Computed values

Within HISS, an O vacancy with 2 F added, near the interface between amorphous HfO2 and the amorphous SiO2 beneath it (model 2) (distance from interface 1 into the amorphous HfO2: 0.3 Å) (remark: one site in one model; shallow levels aren't counted) is found to have a Fermi-level-independent charge state in the band gap of amorphous HfO2 of 0.00 e.